transition state for conversion of GeHI₃ and HI into GeI₄ and H₂ by homogeneous vapor-phase protonolysis, singlet reaction channel; ωB97X-D3(BJ); unsigned imaginary frequency νi 1089 cm^-1; r(Ge–H) for the extra bond linking the two reactants 1.95 Å; Ge-H Mayer bond order (extra bond between the reactants) 0.17; Hirshfeld charge of the first reactant fragment 0.20 e
β-Si₃N₄ (P6₃/m), Ta(Si) center, μi = μi(pure element) for every species; DFT-HSE06 (remark: a hybrid suits this metal reservoir poorly; not checked against measurements); ΔEf(q = -4) with the Fermi energy at the VBM 22.47 eV
cubic Y₂O₃ (Ia3̄), Bi(Y) center, defect charge 0, at the Y position coordinated by 6 oxygen atoms at 2.28 Å; DFT-r2SCAN; average net Bader charge of 6 oxygen atoms at a distance of 2.4 Å from the defect centre -1.42 e; average net Bader charge of 6 yttrium atoms at a distance of 3.5 Å from the defect centre 2.20 e; average net Bader charge of 3 yttrium atoms at a distance of 4.0 Å from the defect centre 2.20 e; average net Bader charge of 2 yttrium atoms at a distance of 5.3 Å from the defect centre 2.21 e
α-cristobalite SiO2(101) with 4.9 single silanols per nm², reaction O-H* + V(NEtMe)4 → O-V(NEtMe)3* + HNEtMe (first ligand exchange), 1.63 nm² cell; RPBE//r2SCAN+rVV10 (remark: r2SCAN+rVV10 missed its lab check on barriers; a barrierless path may exist; a higher saddle may lie on the way; other bonds change too; the saddle covers only a later part of the step; the saddle covers only part of the step); reverse activation barrier measured from the adsorbed final state 0.27 eV